Calculations on Zr3SiO (Cmcm) with r2SCAN yield a density of states within about 0.2 eV of the Fermi energy of 0.322 states/eV per atom. With B3PW91, we obtain for Cu3BrI2 (Imm2) a theoretical direct band gap of 2.757 eV. Calculations on B4N3As (Amm2) with PBEsol yield a formation energy per atom of -0.34 eV atom⁻¹. With HSE06, we obtain for Ge4SnSTe4 (R-3m) (at 0.5 GPa) a theoretical electronic band gap of 0.17 eV. Calculations on CuIr (I41/amd) with HSE06 yield a density of states within about 0.2 eV of the Fermi energy of 0.555 states/eV per atom, a mean Fermi velocity ⟨vF⟩ of 3.895 10⁵ m/s, a Hill shear modulus of 86.96 GPa, a polycrystalline Young's modulus (Hill) of 233.9 GPa, a single-crystal elastic constant C11 of 319.9 GPa and a single-crystal elastic constant C12 of 197.5 GPa. With PET-OMAD-S (machine-learned potential), we obtain for Cu2InAlSSe3 (P1) a lowest zone-center optical phonon frequency (negative if imaginary) of 56.01 cm^-1. With PET-OMat-S (machine-learned potential), we obtain for In2Ni3 (P-3m1) a mean atomic volume of 16.0 Å³/atom. Calculations on C4H12I4N2 (P-1) (at 9 GPa) with HSE06+D3 yield a theoretical electronic band gap of 2.30 eV.